Computed values

We ran PET-MAD-S 1.6 (machine-learned potential) on Al1 Ga1 In1 N3 [No. 156] and found that its elastic stiffness constant C$_{44}$ is 68.89 GPa, its Poisson's ratio (Hill) is 0.292, its estimated Vickers hardness (empirical correlation) is 12.96 GPa, its polycrystalline longitudinal elastic wave velocity v$_{l}$ is 7.181 km/s, its transverse sound velocity v$_{t}$ of the polycrystalline aggregate is 3.894 km/s and its θ$_{D}$ from elastic constants is 558.9 K.